DFT results

TcAg$_2$Br$_6$ in R$\bar{3}$ / r²SCAN+rVV10 / m$_e$* (DOS): 5.3 mₑ / effective density of states in the conduction band at room temperature: 3e+20 per cm³ / energy distance to the next-lowest conduction band with the same spin orientation: 0.05 eV / hole effective mass m$_p$*: 4.2 mₑ / hole DOS effective mass: 6.3 mₑ / VB effective density of states at room temperature: 3.9e+20 per cm³
InBeCl$_3$ in C2/m / r²SCAN+rVV10 / m$_e$* (DOS): 0.58 mₑ / effective density of states in the conduction band at room temperature: 1.1e+19 per cm³ / energy separation between the two lowest conduction bands: 0.58 eV / hole effective mass m$_p$*: 1.3 mₑ / hole DOS effective mass: 2.2 mₑ / VB effective density of states at room temperature: 8e+19 per cm³
C12H12AlCl2N in P21 / r²SCAN+rVV10 / m$_e$* (DOS): 8.2 mₑ / effective density of states in the conduction band at room temperature: 5.9e+20 per cm³ / energy separation between the two lowest conduction bands: 0.00 eV / hole DOS effective mass: 23 mₑ / VB effective density of states at room temperature: 2.7e+21 per cm³ / energy separation ΔE to the next valence band: 0.00 eV
Sr$_2$RaSb$_2$ in P$\bar{3}$m1 / r²SCAN+rVV10 / m$_e$* (DOS): 1.3 mₑ / effective density of states in the conduction band at room temperature: 3.9e+19 per cm³ / energy separation between the two lowest conduction bands: 0.96 eV / hole effective mass m$_p$*: 1.4 mₑ / hole DOS effective mass: 3.0 mₑ / VB effective density of states at room temperature: 1.3e+20 per cm³
NaEuGdH6 in No. 143 / r²SCAN / m$_e$* (DOS): 1.1 mₑ / effective density of states in the conduction band at room temperature: 3.1e+19 per cm³ / energy distance to the next-lowest conduction band with the same spin orientation: 0.71 eV / ΔE from CBM to opposite-spin CBM: 0.35 eV / splitting between the top valence band and the next same-spin band: 0.00 eV / energy separation between the spin-up and spin-down valence-band maxima: 2.98 eV
OsTl$_2$F$_6$ in P$\bar{3}$m1 / r²SCAN / m$_e$* (DOS): 27 mₑ / effective density of states in the conduction band at room temperature: 3.5e+21 per cm³ / energy distance to the next-lowest conduction band with the same spin orientation: 0.00 eV / hole effective mass m$_p$*: 21 mₑ / hole DOS effective mass: 15 mₑ / VB effective density of states at room temperature: 1.5e+21 per cm³
PbNa$_3$F$_6$ in R3 / r²SCAN / m$_e$* (DOS): 2.6 mₑ / effective density of states in the conduction band at room temperature: 1.1e+20 per cm³ / hole effective mass m$_p$*: 6.8 mₑ / hole DOS effective mass: 7.2 mₑ / VB effective density of states at room temperature: 4.8e+20 per cm³ / splitting between the top valence band and the next same-spin band: 2.65 eV
AlZn$_2$AgO$_4$ in I$\bar{4}$2m / r²SCAN / m$_e$* (DOS): 0.27 mₑ / effective density of states in the conduction band at room temperature: 3.6e+18 per cm³ / energy separation between the two lowest conduction bands: 4.50 eV / hole effective mass m$_p$*: 2.7 mₑ / hole DOS effective mass: 7.0 mₑ / VB effective density of states at room temperature: 4.7e+20 per cm³
Mg$_3$AcP$_3$ in R$\bar{3}$ / r²SCAN+rVV10 / m$_e$* (DOS): 2.4 mₑ / effective density of states in the conduction band at room temperature: 9.1e+19 per cm³ / energy separation between the two lowest conduction bands: 0.45 eV / hole effective mass m$_p$*: 0.72 mₑ / hole DOS effective mass: 0.86 mₑ / VB effective density of states at room temperature: 2e+19 per cm³
C$_{14}$H$_{11}$GdN$_2$O$_{11}$ in P$\bar{1}$ / r²SCAN+rVV10 / m$_e$* (DOS): 7.9 mₑ / effective density of states in the conduction band at room temperature: 5.6e+20 per cm³ / energy distance to the next-lowest conduction band with the same spin orientation: 0.00 eV / hole effective mass m$_p$*: 10 mₑ / hole DOS effective mass: 8.2 mₑ / VB effective density of states at room temperature: 5.9e+20 per cm³
RuSbS in P2$_1$/c / r²SCAN / m$_e$* (DOS): 2.0 mₑ / effective density of states in the conduction band at room temperature: 7.2e+19 per cm³ / energy separation between the two lowest conduction bands: 0.20 eV / hole effective mass m$_p$*: 0.90 mₑ / hole DOS effective mass: 1.3 mₑ / VB effective density of states at room temperature: 3.9e+19 per cm³
TlFe(PO4)2 in C2/m / r²SCAN+U / m$_e$* (DOS): 1.6 mₑ / effective density of states in the conduction band at room temperature: 5.3e+19 per cm³ / energy distance to the next-lowest conduction band with the same spin orientation: 0.26 eV / hole effective mass m$_p$*: 1.9 mₑ / hole DOS effective mass: 2.8 mₑ / VB effective density of states at room temperature: 1.2e+20 per cm³
C$_{26}$H$_{32}$F$_2$S$_2$ in P$\bar{1}$ / r²SCAN+rVV10 / m$_e$* (DOS): 5.6 mₑ / effective density of states in the conduction band at room temperature: 3.4e+20 per cm³ / energy separation between the two lowest conduction bands: 1.04 eV / hole effective mass m$_p$*: 13 mₑ / hole DOS effective mass: 12 mₑ / VB effective density of states at room temperature: 1e+21 per cm³
BiMg$_3$Sb in P3m1 / r²SCAN+rVV10 / m$_e$* (DOS): 0.73 mₑ / effective density of states in the conduction band at room temperature: 1.6e+19 per cm³ / energy separation between the two lowest conduction bands: 0.96 eV / hole effective mass m$_p$*: 0.26 mₑ / hole DOS effective mass: 0.54 mₑ / VB effective density of states at room temperature: 9.9e+18 per cm³
CrCoTlCl$_6$ in C2 / r²SCAN+U+rVV10 / m$_e$* (DOS): 2.8 mₑ / effective density of states in the conduction band at room temperature: 1.2e+20 per cm³ / energy distance to the next-lowest conduction band with the same spin orientation: 0.09 eV / ΔE from CBM to opposite-spin CBM: 1.28 eV / hole effective mass m$_p$*: 0.98 mₑ / hole DOS effective mass: 1.0 mₑ
Y2MnTe4 in No. 227 / r²SCAN+rVV10 / m$_e$* (DOS): 0.38 mₑ / effective density of states in the conduction band at room temperature: 5.8e+18 per cm³ / energy distance to the next-lowest conduction band with the same spin orientation: 0.42 eV / hole effective mass m$_p$*: 0.72 mₑ / hole DOS effective mass: 1.1 mₑ / VB effective density of states at room temperature: 2.7e+19 per cm³
low-temperature 2H-barium manganite / r²SCAN+U / m$_e$* (DOS): 6.6 mₑ / effective density of states in the conduction band at room temperature: 4.2e+20 per cm³ / energy distance to the next-lowest conduction band with the same spin orientation: 0.00 eV / hole effective mass m$_p$*: 4.3 mₑ / hole DOS effective mass: 4.6 mₑ / VB effective density of states at room temperature: 2.5e+20 per cm³
HoDyTl$_2$Se$_4$ in P2/m / r²SCAN+rVV10 / m$_e$* (DOS): 2.8 mₑ / effective density of states in the conduction band at room temperature: 1.2e+20 per cm³ / energy separation between the two lowest conduction bands: 0.00 eV / hole effective mass m$_p$*: 0.28 mₑ / hole DOS effective mass: 0.31 mₑ / VB effective density of states at room temperature: 4.3e+18 per cm³
TlNbF6 in Fm-3m / r²SCAN / m$_e$* (DOS): 38 mₑ / effective density of states in the conduction band at room temperature: 6e+21 per cm³ / energy separation between the two lowest conduction bands: 0.00 eV / hole effective mass m$_p$*: 1.2 mₑ / hole DOS effective mass: 2.8 mₑ / VB effective density of states at room temperature: 1.2e+20 per cm³
C$_9$H$_{12}$N$_4$O$_3$ in P$\bar{1}$ / r²SCAN+rVV10 / m$_e$* (DOS): 11 mₑ / effective density of states in the conduction band at room temperature: 9.5e+20 per cm³ / energy separation between the two lowest conduction bands: 0.01 eV / hole effective mass m$_p$*: 23 mₑ / hole DOS effective mass: 13 mₑ / VB effective density of states at room temperature: 1.2e+21 per cm³
Mn(CO$_3$)$_2$ (manganese(IV) carbonate) in P2$_1$/c / r²SCAN+U / m$_e$* (DOS): 2.5 mₑ / effective density of states in the conduction band at room temperature: 9.7e+19 per cm³ / energy distance to the next-lowest conduction band with the same spin orientation: 0.08 eV / ΔE from CBM to opposite-spin CBM: 0.72 eV / hole effective mass m$_p$*: 3.7 mₑ / hole DOS effective mass: 4.1 mₑ
Mg2Ga2Se2S3 in P-3m1 / r²SCAN+rVV10 / m$_e$* (DOS): 0.21 mₑ / effective density of states in the conduction band at room temperature: 2.3e+18 per cm³ / energy separation between the two lowest conduction bands: 0.51 eV / hole effective mass m$_p$*: 2.2 mₑ / hole DOS effective mass: 4.7 mₑ / VB effective density of states at room temperature: 2.6e+20 per cm³
LiNa$_3$P$_2$O$_7$ in C222$_1$ / r²SCAN / m$_e$* (DOS): 0.52 mₑ / effective density of states in the conduction band at room temperature: 9.4e+18 per cm³ / energy separation between the two lowest conduction bands: 0.98 eV / hole effective mass m$_p$*: 10 mₑ / hole DOS effective mass: 8.0 mₑ / VB effective density of states at room temperature: 5.7e+20 per cm³
NpFrF$_6$ in R$\bar{3}$ / r²SCAN / m$_e$* (DOS): 39 mₑ / effective density of states in the conduction band at room temperature: 6.1e+21 per cm³ / energy distance to the next-lowest conduction band with the same spin orientation: 0.00 eV / ΔE from CBM to opposite-spin CBM: 0.50 eV / hole DOS effective mass: 34 mₑ / VB effective density of states at room temperature: 5.1e+21 per cm³